Computed values

- clean amorphous HfO2, surface Hf atom (bonded to 5 O, and to Cl of the adsorbate; 1.7 Å below the adsorbate-free surface's top heavy atom) beside reacted HCl (split into Cl (on Hf) and H (on O)), surface coverage 0.84 nm⁻²: PBEsol ΔSCF on r²SCAN+rVV10 geometries (remark: its lab check passed, but had no case like this; one small patch, and a learned potential made the glass; its calibration, in a metal, may not carry over; other products may be lower; less sure for a transition metal in a compound) binding energy Eb of the hafnium 4f7/2 level with respect to the vacuum level of the surface without adsorbates (calibrated to one measured line) 21.72 eV